Crystal & Space group & System & Method & Remark & γ$_{surf}$ [J/m^2] \\
\hline
NF$_{3}$ (01$\bar{1}$1) surface & P$\bar{3}$, no. 147 & - & r2SCAN+rVV10 & perhaps lowered by a distortion & 0.06 \\
Th3Sb4 & I-43d & (100) surface & r²SCAN & - & 0.94 \\
Ba3IrN3 & P63/m & (0001) surface & r²SCAN & - & 0.49 \\
Ag$_{2}$ZnSiTe$_{4}$ (105) surface & I$\bar{4}$2m, no. 121 & - & r²SCAN & perhaps lowered by a distortion & 0.33 \\
SnBrF (30$\bar{1}$) surface & P2$_{1}$/c, no. 14 & - & r²SCAN & - & 0.11 \\
Pd2AgHg & P4/mmm & (212) surface & r²SCAN & - & 1.18 \\
SrAs$_{2}$ (10$\bar{2}$) surface & P2$_{1}$/c, no. 14 & - & r2SCAN+rVV10 & - & 0.72 \\
SrHfO$_{3}$ (101) surface & Pnma, no. 62 & - & r²SCAN & - & 1.33 \\
Sc$_{4}$TiO$_{8}$ (110) surface & Cm, no. 8 & - & r²SCAN & - & 0.89 \\
Cs$_{2}$PbGe (10$\bar{1}$1) surface & R3, no. 146 & - & r²SCAN & perhaps lowered by a distortion & 0.22 \\
KCu$_{3}$S$_{2}$ (0001) surface & P$\bar{3}$m1, no. 164 & - & r2SCAN+rVV10 & - & 0.35 \\
Bi2Sn3Te6 & C2/m & (10-1) surface & r2SCAN+rVV10 & - & 0.29 \\
Sr2MgTeO6 & I4/m & (001) surface & r²SCAN & may be polar & 1.41 \\
Cr$_{3}$Tc$_{2}$C$_{4}$ (10$\bar{1}$2) surface & P6$_{3}$/mmc, no. 194 & NSP calculation & r²SCAN & - & 3.34 \\
Tl$_{3}$InSb$_{2}$Te$_{2}$Se$_{4}$ (01$\bar{1}$3) surface & P$\bar{3}$m1, no. 164 & - & r²SCAN & - & 0.21 \\
TiWRe$_{2}$ (11$\bar{2}$0) surface & R$\bar{3}$m, no. 166 & - & PBEsol & - & 3.45 \\
(C2H6)(CH4)(HCl)2(PClF2) & P1 & (11-1) surface & r2SCAN+rVV10 & perhaps lowered by a distortion & 0.07 \\
PtB (11$\bar{2}$0) surface & P$\bar{3}$m1, no. 164 & - & r²SCAN & - & 1.91 \\
NaInPb$_{2}$ (111) surface & P4/mmm, no. 123 & - & r²SCAN & - & 0.34 \\
Sb$_{5}$Te$_{4}$ (01$\bar{1}$3) surface & P$\bar{3}$m1, no. 164 & - & r2SCAN+rVV10 & - & 0.34 \\
CdGeS2 & R-3m & (11-26) surface & r2SCAN+rVV10 & - & 0.43 \\
Co$_{7}$Pt$_{6}$ (01$\bar{1}$8) surface & R$\bar{3}$m, no. 166 & - & r²SCAN & - & 2.07 \\
YZrTiN$_{3}$ (01$\bar{1}$2) surface & P3m1, no. 156 & - & PBEsol & - & 1.35 \\
OsBeGe (113) surface & Fdd2, no. 43 & - & r²SCAN & may be polar & 2.13 \\
Co$_{3}$Si$_{2}$P$_{4}$ (102) surface & P2$_{1}$/c, no. 14 & - & r²SCAN & - & 1.45 \\
RuP$_{4}$ (113) surface & P4$_{1}$2$_{1}$2, no. 92 & - & r²SCAN & - & 1.31 \\
Tl$_{2}$SnI$_{6}$ (111) surface & Fm$\bar{3}$m, no. 225 & - & r²SCAN & - & 0.02 \\
Mo$_{3}$C$_{2}$ (100) surface & Fddd, no. 70 & - & r²SCAN & - & 1.70 \\
Cd$_{2}$Ge$_{2}$AsP$_{3}$ (201) surface & C2, no. 5 & - & r²SCAN & - & 0.70 \\
ScGe$_{2}$ (111) surface & Cmcm, no. 63 & - & r²SCAN & - & 0.95 \\
Ga3OBr5 & P-1 & (100) surface & r2SCAN+rVV10 & - & 0.18 \\
ZnTiN$_{2}$ (01$\bar{1}$2) surface & P3m1, no. 156 & - & PBEsol & - & 1.36 \\